DFT results

compound & space group & system & method & remark & calculated band-gap energy [eV] \\
\hline
CuFe$_{2}$Se$_{4}$ & C2/m & - & r2SCAN+rVV10 & - & 0.00 \\
Hg$_{2}$Be$_{3}$Se$_{3}$Te$_{2}$ & Cm & -2% uniaxial strain along [010] & evGW0@r2SCAN & - & 1.32 \\
6H hexagonal perovskite Ba$_{3}$SrTa$_{2}$O$_{9}$ & - & at 3 GPa & HSE06 & - & 5.76 \\
pyrochlore-type lanthanum zirconate & - & - & HISS & - & 6.47 \\
TiSn3S8 & P3m1 & - & HSE06+D3(BJ) & - & 1.39 \\
Au$_{2}$InBi & Pmmm & - & optPBE-vdW & - & 0.00 \\
MnAu$_{9}$Pt$_{2}$ & P4/mmm & - & OFR2 & - & 0.00 \\
BeGePSb & Cc & - & HSE06 & - & 0.77 \\
Sr$_{3}$CdPtO$_{6}$ & C2/c & on the lattice of Sr3CuPtO6 & PBEsol & - & 2.19 \\
Ag$_{3}$Zn & Pm$\bar{3}$m & on the lattice of Ag3Hg & HSE06 & - & 0.00 \\
BiVCl6 & R-3 & +2% uniaxial strain along [0001] & r2SCAN & doubtful & 0.00 \\
CaMgOS & P6$_{3}$mc & - & PBEsol & - & 3.41 \\